First-principles data

| Compound | Symmetry | Case | Theory | Work function [eV] |
|---|---|---|---|---|
| TiAl4 | I4/m | (231) surface | r2SCAN | 4.05 |
| orthorhombic WCoB(101) surface | Pnma | ISPIN = 1 | r2SCAN | 4.88 |
| orthorhombic Hf<sub>2</sub>TaPt<sub>6</sub>(110) surface | Cmcm | - | r2SCAN | 4.31 |
| cubic Fe<sub>3</sub>Cu(110) surface | Fm-3m | - | r2SCAN | 4.71 |
| rhombohedral Fe<sub>4</sub>CoNi<sub>2</sub>(10-10) surface | R-3m | - | r2SCAN | 4.29 |
| orthorhombic Tm<sub>5</sub>Pb<sub>2</sub>Ge<sub>2</sub>(100) surface | Cmce | - | r2SCAN | 4.85 |
| VFe5AlSi3 | R3m | (11-20) surface, no spin | r2SCAN | 4.88 |
| orthorhombic Hf<sub>2</sub>TaAl(110) surface | Cmcm | - | r2SCAN | 3.90 |
| monoclinic RbNb<sub>3</sub>Se<sub>3</sub>(10-1) surface | P2<sub>1</sub>/m | - | r2SCAN | 3.40 |
| tetragonal ThSnS(001) surface | P4/nmm | - | r²SCAN+rVV10 | 3.33 |
| orthorhombic Cs<sub>2</sub>In<sub>2</sub>Sb<sub>2</sub>I(017) surface | Immm | - | r²SCAN+rVV10 | 3.53 |
| Pt5Ga3 | Cmmm | (310) surface | r2SCAN | 4.65 |
| CaY2Au6 | I4/mmm | (114) surface | r2SCAN | 3.39 |
| Sr7Bi3O2 | I4/mmm | (101) surface | r²SCAN+rVV10 | 2.77 |
| cubic La<sub>4</sub>O(111) surface | Pm-3m | - | r²SCAN+rVV10 | 3.38 |
| trigonal LuMg<sub>2</sub>S<sub>3</sub>(10-13) surface | P-3m1 | - | r²SCAN+rVV10 | 3.06 |